Calculated properties

Crystal; Space group; System; Method; Remark; Formation energy [eV]
trigonal Bi5SbTe9; P3m1; neutral Te monovacancy (V_Te) (site 5 of 9), 45-atom cell, from the pure elements; PBEsol+D3(BJ); doubtful: it includes the strain energy of another functional's geometry; 2.5
monoclinic Pb2SeTe; C2/m; neutral Se monovacancy (V_Se) (site 2 of 2), 36-atom cell, from the pure elements; PET-OMat-S (machine-learned potential); -; 2.1
orthorhombic BiNbTi6; Amm2; neutral He interstitial (He_i), 32-atom cell, from the pure elements; PBEsol; -; 2.3
rhombohedral C2MoSi; R3m; neutral Mo monovacancy (V_Mo) (site 1 of 2), 32-atom cell, from the pure elements; TM; doubtful: it includes the strain energy of another functional's geometry; 3.1
tetragonal Cd4Te5Zn; I-4m2; neutral Zn on the Cd site (Zn_Cd) (site 1 of 2), 30-atom cell, from the pure elements; SOGGA11; doubtful: it includes the strain energy of another functional's geometry; -0.1
trigonal BaSiSnSrZn2; P3m1; neutral Zn self-interstitial (Zn_i), 24-atom cell, from the pure elements; r²SCAN; -; 0.9
cubic Ba2HfO6Zr; Fm-3m; neutral Hf self-interstitial (Hf_i), 40-atom cell, from the pure elements; PBEsol; doubtful: two programs disagree under PBEsol; 7.4
tetragonal Ca3Y; P4/nmm; neutral Ca monovacancy (V_Ca) (site 2 of 3), 32-atom cell, Ca-rich; HSE06; doubtful: it includes the strain energy of another functional's geometry; 1.4
CdZn4SSe4; I-4m2; neutral H interstitial, 30-atom cell, from the pure elements; PBEsol; -; 2.2
Mg8AuAl2; Immm; neutral Au vacancy, 44-atom cell, from the pure elements; HSE06; doubtful: it includes the strain energy of another functional's geometry; 2.0
triclinic Hf3OZr; P1; neutral Zr monovacancy (V_Zr) (13-fold site), 30-atom cell, from the pure elements; MACE-MPA-0 (machine-learned potential); -; 2.5
MoRu4Al3; P4/mmm; neutral Al vacancy (site 1 of 3), 32-atom cell, from the pure elements; PBEsol; -; 4.2
CoCuSnBi; P3m1; neutral Cu vacancy, 36-atom cell, from the pure elements; LDA; doubtful: it includes the strain energy of another functional's geometry; 0.5
tetragonal Pd3Pt; I4/mmm; neutral H interstitial (H_i), 32-atom cell, Pd-rich; HSE06; doubtful: it includes the strain energy of another functional's geometry; -0.2
Pb5Sn2Se7; Immm; neutral Se vacancy (site 4 of 4), 28-atom cell, from the pure elements; LDA; doubtful: it includes the strain energy of another functional's geometry; 2.5
tetragonal HfMoSi4; P4/mmm; neutral Mo monovacancy (V_Mo), 24-atom cell, from the pure elements; PBEsol; -; 4.3